Computed values

Within r2SCAN+rVV10, the reaction S-S + HBr → S-Br + H-S of one molecule with one S-S bond in glassy GeS₂ (at one 2.06 Å bond picked for a low transition state, with the attacked S bonded to 1 S and 1 Ge, and the leaving S to 2 S at an angle of 107° to the bond, with the molecule beside it, before it reacts) (remark: a learned potential made the glass) is found to have an interatomic distance between the attacked and leaving sulfur atoms of 2.06 Å, a S···Br separation of the attacked centre and the guest molecule's Br of 7.79 Å, a distance between the attacking molecule's bromine and the transferring hydrogen of 1.46 Å and a distance of the transferred hydrogen atom from the leaving sulfur atom of 6.49 Å.